DFT results

formula, space group, case, theory, remark, pair interaction energy (negative = attractive) [eV]
Sr2NiPt5Ga8, I4/mmm, close pair, PET-MAD-S 1.6 (machine-learned potential), -, 0.208
Fe11Ni2Co2Pt, "Pmmm, no. 47", two solute atoms far from each other, EAM (force field), -, -0.103
Nb6CS7, "Pm, no. 6", two solute atoms far from each other, r²SCAN+D3(BJ), doubtful: it includes the strain energy of another functional's geometry, -0.183
K9Ba9Sb8Te, "R3m, no. 160", two solute atoms far from each other, optB88-vdW, doubtful: it includes the strain energy of another functional's geometry, 0.166
Ga14Se7Bi2Te12, P1, far pair, DFT (PBEsol), doubtful, -0.040
LiW15, R-3m, close pair, r2SCAN meta-GGA, doubtful, 0.146
LuCd8S9, "Cm, no. 8", intermediate pair configuration, DFT (PBEsol), doubtful, 0.321
Mg2Cd2Zn4AsTe7, "Cm, no. 8", two solute atoms far from each other, DFT (PBEsol), -, -0.029